Calculated properties

LaTiSb3 (Pbcm, no. 57) by r2SCAN+rVV10 => resistivity times mean free path along worst axis 123 ×10⁻¹⁶ Ω m²
Rh3In3Sn (R-3m, no. 166) by r2SCAN meta-GGA => unscreened plasma energy of free electrons 4.60 eV, least unscreened plasma energy over polarisations 4.42 eV, lowest plasmon 12.53 eV, plasmonic quality −ε1/ε2 at 633 nm 0.25, sunlight absorbed by an opaque piece 41 %, daylight through a 10 nm film 35 %
CmTeCl (P4/nmm, no. 129) by HSE06 hybrid DFT => theoretical least direct gap 0.78 eV
Rh2AuAl (P4/mmm, no. 123) by r2SCAN meta-GGA => resistivity times mean free path along worst axis 15.4 ×10⁻¹⁶ Ω m²
C28H32O4S2 (P-1, no. 2) by r2SCAN+rVV10 shifted to the HSE06 gap => theoretical onset above band gap 0.07 eV, onset of direct absorption at 10 per μm 1.90 eV
Ni8N (Fm-3m, no. 225) by r2SCAN meta-GGA => permittivity at 633 nm (ε1) -7.1, permittivity at 633 nm (ε2) 20
Sr2IrPdIn4 (Amm2, no. 38) by r2SCAN meta-GGA => wavelength (dip in reflectance) 550 nm, reflectance (dip in reflectance) 46 %
BaPd2Ga5 (Immm, no. 71) by r2SCAN meta-GGA => permittivity at 633 nm (ε1) -11, permittivity at 633 nm (ε2) 22
Rb4CoH6 (Im-3m) by r2SCAN meta-GGA => states at the Fermi level per eV per atom of its element (Co 3d) 0.059, states at the Fermi level per eV per atom of its element (H 1s) 0.031
KPbAs (P6_3mc, no. 186) by r2SCAN+rVV10 => nearest neighbours (Pb–As) 2.82 Å, nearest neighbours (K–As) 3.23 Å
La5InSe8 (I-4, no. 82) by r2SCAN+rVV10 => mean Bader basin volume (La) 21.5 Å³, mean Bader basin volume (In) 24.7 Å³, mean Bader basin volume (Se) 30.7 Å³
SrCuAuSn2 (I-4m2, no. 119) by r2SCAN meta-GGA => mean interband ε2 from 800 to 2500 nm 13
Na4Pm3ErS8 (R-3m, no. 166) by r2SCAN meta-GGA => formation energy -2.11 eV per atom
Sr2PdO3 (Immm, no. 71) by r2SCAN shifted to the HSE06 gap => refractive index at long wavelengths 2.14, electronic permittivity 4.57, refractive index at 589 nm 2.23, birefringence at long wavelengths 0.199, birefringence at 589 nm 0.232, onset of direct absorption at 1 per μm 3.47 eV
SrRh6Ge4 (P-6m2) by r2SCAN meta-GGA => unscreened plasma energy of free electrons 3.17 eV, least unscreened plasma energy over polarisations 3.07 eV, lowest plasmon 16.74 eV, sunlight absorbed by an opaque piece 44 %, daylight through a 10 nm film 24 %, width of hyperbolic range 0.00 eV
Sc6Ni2Sb (Immm, no. 71) by r2SCAN meta-GGA => resistivity times mean free path along worst axis 48.1 ×10⁻¹⁶ Ω m², spin polarisation of current 23 %